First-principles data

In₂O₃:Ti (Ia-3, [Ti] = 4.8×10²⁰ cm⁻³, 1.56% of In sites) (q = 0 dopants repeated periodically, site bonded to 6 O, r2SCAN lattice constants of the undoped host, site point group 2) was studied in DFT-r2SCAN (remark: not checked against measurements; another form is close in energy, and other methods may prefer it), where its shift of the Fermi level relative to the conduction band edge due to spin-orbit coupling (rigid-band undoped host, same electron count) equals -0.001 eV. a short-circuited metal-insulator-metal stack (metal: Pt(111), insulator: wurtzite AlN(0001)) (8 cation planes thick, fcc Pt strained to fit the film, abrupt single-domain model, with 1 N removed and 1 O added for each outermost cation at its top interface, polarized toward the top interface) was studied in PBEsol on r2SCAN+rVV10 geometries (remark: the same calculation in HSE06 missed its lab check; an electrode reconstructed), where its electron SBH at the interface on the tail side of the polarization vector equals 2.90 eV, its electron injection barrier at the electrode to which the polarization points equals 0.50 eV, its hole injection barrier at the electrode from which the polarization points away equals 1.24 eV and its hole barrier Φh at the interface with positive bound polarization charge equals 3.64 eV. Within HSE06 on r2SCAN geometries, an O atom (bonded to 3 Ga; 3.48 Å from the defect) at interstitial H (charge -1; as a hydroxyl; nearest metals Ga at 2.5 Å, Ga at 2.5 Å, Ga at 2.8 Å, Ga at 2.9 Å and Ga at 3.1 Å) in amorphous Ga₂O₃ (remark: such values missed their lab check; a learned potential made the glass; metals trap two of the electrons) is found to have a ¹⁷O quadrupolar coupling constant C_Q of 4.75 MHz. Si–Si bond oxidation in Si(SiH₃)(OH)₂-SiH₃ (Si cluster model) by aqueous HO₂⁻ (1 explicit waters beyond the reactants, c(etchant) = 1 mol/L, multistep oxidation) was studied in ωB97M-V/SMD//B3LYP-D4 (remark: this method missed its lab check; with so few waters the separated reactants lie too high, so the etchant seems too reactive), where its complexation free energy at 25 °C (reactant complex minus separated reactants) equals -10.5 kJ mol⁻¹, its Gibbs free energy of the intermediate (adduct) relative to the separated reactants at 25 °C equals -10.8 kJ mol⁻¹, its Gibbs free energy of TS2 (Si–O formation, Si–Si and O–O cleavage, H transfer) relative to the separated reactants at 25 °C equals 4.5 kJ mol⁻¹ and its free energy of the product complex with respect to the isolated reactants at 25 °C equals -557.9 kJ mol⁻¹. the gas-phase ligand exchange MgCp2 + AlCl3 → MgCpCl + AlCpCl2 was studied in collision-limit rate theory on CCSD(T)//ωB97X-D3(BJ) (remark: not checked against measurements; no saddle was found, and the real rate may be far lower; the pair may be trapped as a complex), where its upper bound on log10(k∞/cm³ molecule⁻¹ s⁻¹) at 100 °C equals -13.0, its upper bound on log10(k∞/cm³ molecule⁻¹ s⁻¹) at 200 °C equals -12.0, its upper bound on log10(k∞/cm³ molecule⁻¹ s⁻¹) at 300 °C equals -11.3 and its upper bound on log10(k∞/cm³ molecule⁻¹ s⁻¹) at 400 °C equals -10.8. C–O bond scission in cyclo[CH(O)CHCHCHCH]* to give C5H5* and O* on Pt(111) was studied in harmonic transition-state theory on optB88-vdW//rev-vdW-DF2 (remark: the same calculation in rev-vdW-DF2 missed its lab check on barriers), where its base-10 logarithm of the forward reaction rate constant in s⁻¹ at 200 °C equals 2.3, its base-10 logarithm of the forward reaction rate constant in s⁻¹ at 300 °C equals 4.2, its base-10 logarithm of the forward reaction rate constant in s⁻¹ at 400 °C equals 5.6 and its base-10 logarithm of the per-site reverse rate constant in s⁻¹ at 300 °C and unit coverages equals 2.3. An O atom (bonded to 1 In and 3 Zn; 3.54 Å from the defect) at interstitial H (charge -1; as a hydroxyl; nearest metals In at 2.5 Å, In at 2.6 Å, In at 2.8 Å, In at 2.9 Å and In at 3.3 Å) in amorphous In-Zn mixed oxide with a molar In-to-Zn ratio of 1:2 was studied in LAK on r2SCAN geometries (remark: such values missed their lab check; a learned potential made the glass; metals trap two of the electrons, and in HSE06 such forms are almost never as stable as charge +1; includes a lasting rearrangement of the glass), where its ¹⁷O quadrupolar coupling constant C_Q equals -2.43 MHz. the acid dissociation [Ag(C₃H₃O₄)(H₂O)₂] ⇌ [Ag(C₃H₂O₄)(H₂O)₂]⁻ + H⁺ in water (ligand, in any protonation state: malonate) was studied in DLPNO-CCSD(T)/CBS//B3LYP-D4 plus ωB97M-V/SMD solvation with no outer waters and a literature proton hydration energy (remark: the same calculation in ωB97M-V/SMD missed its lab check; the method's mean absolute error on like measurements is 4.4 log units), where its dissociation constant (pKa, 25 °C) equals 9.8. Interstitial B at the C core of the basal 90° Shockley partial in SiC (P63mc) (4H polytype, Burgers vector 1/3⟨1-100⟩, line along ⟨11-20⟩, glide plane (0001), core structure: glide set, with the single-period reconstruction, one defect per 12.3 Å of line) was studied in HSE06 on r2SCAN geometries (remark: the same calculation in r2SCAN missed its lab check in Si; the clean core has a lower form, which was corrected for), where its segregation energy to the dislocation with EF at VBM + 0.51 eV, sign chosen so that positive means attraction equals 3.23 eV and its segregation energy to the dislocation with EF at VBM + 2.61 eV, sign chosen so that positive means attraction equals 6.85 eV. The ligand transfer F* + Al(CH3)3 → CH3* + AlF(CH3)2, which hands CH3 to a top Zr atom (originally bonded to 6 F; already with 1 CH3 in place of as many F) on β-ZrF4(100) (1.54 nm² cell) was studied in RPBE//r2SCAN+rVV10 (remark: not checked against measurements; the product has a lower form), where its ΔE_rxn from the most strongly bound state found to the separated products equals 0.78 eV. A Ga atom (bonded to 5 O; 3.72 Å from the defect) at an O vacancy holding two H (charge 0; as two H on metals; the missing O was bonded to 3 Ga; nearest metals Ga at 1.9 Å, Ga at 1.9 Å, Ga at 2.1 Å, Ga at 3.1 Å and Ga at 3.6 Å) in amorphous In-Ga mixed oxide with a molar In-to-Ga ratio of 1:5 was studied in DFT-r2SCAN (remark: such values missed their lab check; a learned potential made the glass; the sign means little, as η is near 1), where its ⁷¹Ga quadrupole coupling constant (C_Q) equals 9.4 MHz and its EFG asymmetry parameter η equals 0.90. A Zn atom (bonded to 5 O; 2.74 Å from the defect) at an O vacancy holding two H (charge +2; as one H on metal and a hydroxyl; the missing O was bonded to 1 In and 2 Zn; nearest metals Zn at 1.9 Å, Zn at 2.0 Å, In at 2.2 Å, Zn at 2.7 Å and Zn at 3.1 Å) in non-crystalline In–Ga–Zn oxide with [In]:[Ga]:[Zn] = 5:1:6 was studied in DFT-r2SCAN (remark: such values missed their lab check; a learned potential made the glass; the sign means little, as η is near 1), where its nuclear quadrupole coupling constant C_Q of ⁶⁷Zn equals 24.3 MHz and its EFG asymmetry parameter η equals 0.98. A Nb-on-Hf substitution next to a Lu-on-Hf substitution in monoclinic HfO₂ (P2₁/c) (most favourable atomic arrangement for each defect charge) was studied in DD-r2SCAN (remark: not checked against measurements), where its Ω_rel for q = +1 with EF at the valence-band maximum equals 1.0 Å3 and its trace of the relaxation volume tensor for q = +1, EF at the CBM equals 2.3 Å3. B substituting for Si at the (211) twin boundary in C11b MoSi₂ (Si substitutional site, 3.4 Å off the boundary plane, 1 solute/0.85 nm²) was studied in DFT-r2SCAN (remark: not checked against measurements), where its ΔE_seg from a substitutional site in bulk MoSi₂ (negative = attractive) equals -0.19 eV. Within r2SCAN+rVV10, the reaction O(surface) + Cl2(g) → 2 Cl(surface) + 1/2 O2(g) on surface obtained from bare rutile GeO₂(110) by removing 2.8 O per nm² and incorporating 2 Cl for every O lost (simulation cell with a 1.07 nm² cross-section parallel to the surface) (remark: not checked against measurements; sensitive to the slab's thickness) is found to have an integral reaction energy at this coverage, averaged from zero coverage of -0.56 eV. An O atom (bonded to 2 Ga and 1 Zn; to 2 Ga and 2 Zn without the defect; 1.81 Å from the defect) at interstitial H (charge -1; as a hydroxyl; nearest metals Zn at 2.3 Å, Zn at 2.4 Å, Ga at 2.6 Å, Zn at 2.9 Å and Ga at 2.9 Å) in amorphous Ga-Zn mixed oxide with a molar Ga-to-Zn ratio of 1:1 was studied in LAK on r2SCAN geometries (remark: such values missed their lab check; a learned potential made the glass; metals trap two of the electrons; includes a lasting rearrangement of the glass), where its ¹⁷O quadrupolar coupling constant C_Q equals -4.10 MHz.